First-principles data

| compound | space group | system | functional | remark | result |
|---|---|---|---|---|---|
| Th3B2C3 | P2/m | - | r2SCAN | - | resistivity ρ at 300 K 49.4 μΩ·cm |
| α-WB | I41/amd | (110) surface | PBEsol | - | E_surf 2.77 J/m² |
| Zr2N2S | P63/mmc | - | r2SCAN+rVV10 | - | mass density 5.56 g/cm3; formation energy with respect to competing phases -187 meV per atom; cohesive energy 6.97 eV atom⁻¹ |
| SrAu2O4 | I41/a | - | r2SCAN, of the electrons alone, at long wavelengths | - | n 2.417; linear birefringence 0.349 |
| BiPt4La6 | Cmcm | - | r2SCAN, with independent particles | - | extinction coefficient k of the film at 193 nm 1.84; film refractive index at 193 nm 1.07; layer thickness d (OD = 3, λ = 193 nm) 61 nm |
| Zn2Ni5Sb | Cmmm | - | r2SCAN | - | width of the spectral range with hyperbolic behavior 0.00 eV; chroma 11; color coordinate L* 79; colour coordinate a* 2; b* color value (+ yellow, − blue) 11; lowest principal plasma energy 3.16 eV |
| Al2SeS2 | I41md | (101) surface | r2SCAN+rVV10 | may be polar | E_surf 0.73 J/m² |
| Mg3FeO4 | C2/m | - | r2SCAN+U | - | largest atomic magnetic moment 3.42 μB; saturation magnetization 0.00 T; E(lowest non-FM order) − E(FM) -12 meV per magnetic atom |